We ran PET-MAD-S 1.6 (machine-learned potential) on germanium-site aluminum in monoclinic Sc<sub>2</sub>GeTe<sub>4</sub> (C2/m) (1 in 5) and found that its substitution energy is -0.66 eV.
We ran AM05 on the neutral indium vacancy (next to 2 Co and 8 In) in trigonal CoIn<sub>8</sub> (P31m) (27-atom cell) and found that its density of states within about 0.4 eV of the Fermi level is 0.578 states/eV per atom.